monoclinic HfO2 [P21/c], interstitial H, net spin 1 μB at charge 0 and 0 μB at charge -1; HSE06 (remark: one charge is never the lowest (negative U); the host also self-traps holes; from an extrapolated curve; such barriers missed their lab check, and real ones can be far lower); classical barrier for hole capture at charge state -1 (configuration-coordinate diagram) 0.31 eV